Computed values

## InGaZnO4 (amorphous, low density, 5.53 g/cm³), O atom (bonded to 1 In, 1 Ga and 1 Zn; 2.62 Å from the defect) at an O vacancy holding two H (charge 0; as two H on metals; the missing O was bonded to 2 In, 1 Ga and 1 Zn; nearest metals Ga at 1.7 Å, Zn at 2.1 Å, In at 2.5 Å, In at 2.8 Å and Ga at 2.9 Å)
DFT (r2SCAN) results
remark: not checked against measurements; a learned potential made the glass; with the core hole its sign may differ
O 1s XPS binding energy shift (initial-state approximation) referenced to the mean of all O sites in the defect-free film: -0.38 eV
initial-state O 1s core-level binding energy shift relative to the same atom in the defect-free structure: -0.23 eV